{"formula": "wurtzite GaN", "case": "Sb atom occupying a N lattice site, charge +2, spin 1, about C1 symmetry, nucleus: Sb with 4 Ga at 2.44 to 2.55 Å, part of the defect and with the most spin", "xc": "HSE06", "remark": "the ground state is unsure; the isotropic part lacks core polarization", "antimony-121 hyperfine interaction tensor eigenvalue of least magnitude [MHz]": 107, "A(¹²¹Sb) principal value (second largest in magnitude) [MHz]": 129, "antimony-121 hyperfine interaction principal value of greatest magnitude [MHz]": -519}